Calculated properties

Li₅Ag₃CrO₆ [P6₃cm, no. 185] by PBE+U -> calculated Eg sampled on the k-grid (possibly larger than the full-zone gap, set to 0 when less than 0.1 eV) 1.11 eV
NaCrS₂O₈ [C2/m, no. 12] by PBE+U -> calculated Eg sampled on the k-grid (possibly larger than the full-zone gap, set to 0 when less than 0.1 eV) 2.69 eV
ScNi₂In₂ [P4/nmm, no. 129] by DFT (PBE) -> calculated Eg sampled on the k-grid (possibly larger than the full-zone gap, set to 0 when less than 0.1 eV) 0.00 eV
Sr₂Mn₂Ni₅F₁₈ [P1̄, no. 2] by r2SCAN meta-GGA -> calculated Eg sampled on the k-grid (possibly larger than the full-zone gap, set to 0 when less than 0.1 eV) 2.34 eV
BaFe₂Mn₂O₈ [R3̄, no. 148] by r2SCAN meta-GGA -> calculated Eg sampled on the k-grid (possibly larger than the full-zone gap, set to 0 when less than 0.1 eV) 0.97 eV
Pb2CrO4 [I41/acd] by r2SCAN meta-GGA -> calculated Eg sampled on the k-grid (possibly larger than the full-zone gap, set to 0 when less than 0.1 eV) 0.00 eV
CrMn₃P₄O₁₆ [Pm, no. 6] by r2SCAN meta-GGA -> calculated Eg sampled on the k-grid (possibly larger than the full-zone gap, set to 0 when less than 0.1 eV) 0.00 eV
Mn6Ni16Si7 [Fm-3m] by DFT (PBE) -> calculated Eg sampled on the k-grid (possibly larger than the full-zone gap, set to 0 when less than 0.1 eV) 0.00 eV
Cs₄CdMn₃F₁₂ [R3̄m, no. 166] by r2SCAN meta-GGA -> calculated Eg sampled on the k-grid (possibly larger than the full-zone gap, set to 0 when less than 0.1 eV) 2.52 eV
Li₄Fe₃CoO₈ [C2/m, no. 12] by r2SCAN meta-GGA -> calculated Eg sampled on the k-grid (possibly larger than the full-zone gap, set to 0 when less than 0.1 eV) 0.78 eV
ZrCrP [Pnma] by DFT (PBE) -> calculated Eg sampled on the k-grid (possibly larger than the full-zone gap, set to 0 when less than 0.1 eV) 0.00 eV
CaCo3Ti4O12 [Im-3] by PBE+U -> calculated Eg sampled on the k-grid (possibly larger than the full-zone gap, set to 0 when less than 0.1 eV) 1.49 eV
CsNi2As6O18 [Cm] by r2SCAN meta-GGA -> calculated Eg sampled on the k-grid (possibly larger than the full-zone gap, set to 0 when less than 0.1 eV) 0.00 eV
NiPbO₃ [R3c, no. 161] by r2SCAN meta-GGA -> calculated Eg sampled on the k-grid (possibly larger than the full-zone gap, set to 0 when less than 0.1 eV) 0.00 eV
NaLiCrO3 [P1] by PBE+U -> calculated Eg sampled on the k-grid (possibly larger than the full-zone gap, set to 0 when less than 0.1 eV) 1.02 eV
Fe₃NiBi₈O₁₆ [C2, no. 5] by PBE+U -> calculated Eg sampled on the k-grid (possibly larger than the full-zone gap, set to 0 when less than 0.1 eV) 1.59 eV